Formula & Symmetry & Method & Result \\
\hline
ordered Ta0.5Nb0.5Co3 & P4/mmm & DFT-PBE & lattice constant a 3.631 Å; lattice constant c 7.262 Å; density 10.88 g/cm³; mean distance to the nearest neighbour 2.567 Å; shortest distance from Ta to its first shell of neighbours 2.568 Å; longest distance from Ta to its first shell of neighbours 2.569 Å \\
ordered Ga0.5Al0.5N & P3m1 & PW91 & calculated smallest direct gap 2.720 eV \\
AlB3N2As2 & Cm & DFT-r2SCAN & hole mass (harmonic mean over directions) 0.342 m_e \\
TaCo6Ge6 & P6/mmm & SevenNet-0 (machine-learned potential) & formation energy -0.24 eV per atom \\